According to rev-vdW-DF2, ring fragment cyclo[C(C(CH2)2)CH(O)CHC(CH2)CHCH] adsorbed on the Ru(0001) facet has a q_ads (Bader) of -1.17 e, a ΔΦ upon adsorption (1 adsorbate per 1.59 nm²) of -0.67 eV and a wavenumber of the stiffest harmonic adsorbate mode of 3092 cm-1. At the rev-vdW-DF2 level, NH2NH on Mo(110) with 2.7 preadsorbed CH2CHCH2 per nm² (cell cross-section 1.12 nm^2) shows a q_ads (Bader) of -0.54 e, a Δφ on adsorption of -0.47 eV and a wavenumber of the stiffest harmonic adsorbate mode of 3329 cm-1.